{"compound": "MgSc2Hf", "space_group": "P4/mmm", "method": "PET-MAD-S 1.6 (machine-learned potential)", "C44 [GPa]": 46.75, "ν (Hill average)": 0.289, "longitudinal wave speed cL in a polycrystal [km s⁻¹]": 4.175, "polycrystalline transverse sound velocity [km s⁻¹]": 2.275, "elastic Debye temperature θD [K]": 263.1}
{"compound": "Mg5Zn2O7", "space_group": "I4/mmm", "method": "PET-MAD-S 1.6+D3(BJ) (machine-learned potential)", "C44 [GPa]": 133.5, "ν (Hill average)": 0.216, "longitudinal wave speed cL in a polycrystal [km s⁻¹]": 8.456, "polycrystalline transverse sound velocity [km s⁻¹]": 5.088, "elastic Debye temperature θD [K]": 797.3}
{"compound": "In2GaPAs2", "space_group": "P3m1", "method": "PET-OMat-S (machine-learned potential)", "C44 [GPa]": 24.99, "ν (Hill average)": 0.271, "Vickers hardness HV from an empirical formula [GPa]": 4.303, "longitudinal wave speed cL in a polycrystal [km s⁻¹]": 4.269, "polycrystalline transverse sound velocity [km s⁻¹]": 2.391, "elastic Debye temperature θD [K]": 265.2}
{"compound": "SrMgMnPt2", "space_group": "I-4m2", "method": "PET-OMat-S (machine-learned potential)", "remark": "not the ground state", "C44 [GPa]": 33.44, "ν (Hill average)": 0.330, "longitudinal wave speed cL in a polycrystal [km s⁻¹]": 3.687, "polycrystalline transverse sound velocity [km s⁻¹]": 1.859, "elastic Debye temperature θD [K]": 224.6}
{"compound": "Cd5Se4Te", "space_group": "R3m", "method": "Stillinger-Weber (force field)", "C44 [GPa]": 25.97, "ν (Hill average)": 0.268, "longitudinal wave speed cL in a polycrystal [km s⁻¹]": 3.876, "polycrystalline transverse sound velocity [km s⁻¹]": 2.183, "elastic Debye temperature θD [K]": 235.7}
{"compound": "LiIn3Sb2Te2", "space_group": "P-4m2", "method": "SevenNet-0 (machine-learned potential)", "C44 [GPa]": 12.46, "ν (Hill average)": 0.327, "longitudinal wave speed cL in a polycrystal [km s⁻¹]": 2.883, "polycrystalline transverse sound velocity [km s⁻¹]": 1.462, "elastic Debye temperature θD [K]": 148.8}
{"compound": "Nb2VC3", "space_group": "P-3m1", "method": "PET-OMAD-S (machine-learned potential)", "C44 [GPa]": 191.4, "ν (Hill average)": 0.267, "longitudinal wave speed cL in a polycrystal [km s⁻¹]": 8.179, "polycrystalline transverse sound velocity [km s⁻¹]": 4.613, "elastic Debye temperature θD [K]": 703.0}
{"compound": "Cu2ZrBi2", "space_group": "P-3m1", "method": "PET-OMAD-S (machine-learned potential)", "C44 [GPa]": 8.32, "ν (Hill average)": 0.309, "longitudinal wave speed cL in a polycrystal [km s⁻¹]": 2.654, "polycrystalline transverse sound velocity [km s⁻¹]": 1.395, "elastic Debye temperature θD [K]": 164.3}
{"compound": "Cd2SnSiAs4", "space_group": "I-4", "method": "PET-OMAD-S (machine-learned potential)", "C44 [GPa]": 34.08, "ν (Hill average)": 0.307, "longitudinal wave speed cL in a polycrystal [km s⁻¹]": 4.149, "polycrystalline transverse sound velocity [km s⁻¹]": 2.189, "elastic Debye temperature θD [K]": 246.5}
{"compound": "Cd4Zn3Se7", "space_group": "R3m", "method": "PET-OMat-S (machine-learned potential)", "C44 [GPa]": 16.88, "ν (Hill average)": 0.324, "longitudinal wave speed cL in a polycrystal [km s⁻¹]": 3.747, "polycrystalline transverse sound velocity [km s⁻¹]": 1.913, "elastic Debye temperature θD [K]": 212.3}
{"compound": "WPd3", "space_group": "P63/mmc", "method": "MACE-MPA-0 (machine-learned potential)", "C44 [GPa]": 67.44, "ν (Hill average)": 0.330, "longitudinal wave speed cL in a polycrystal [km s⁻¹]": 4.837, "polycrystalline transverse sound velocity [km s⁻¹]": 2.435, "elastic Debye temperature θD [K]": 327.7}
{"compound": "VTa4NbC6", "space_group": "P-3m1", "method": "PET-OMAD-S (machine-learned potential)", "C44 [GPa]": 205.3, "ν (Hill average)": 0.270, "longitudinal wave speed cL in a polycrystal [km s⁻¹]": 6.451, "polycrystalline transverse sound velocity [km s⁻¹]": 3.624, "elastic Debye temperature θD [K]": 546.5}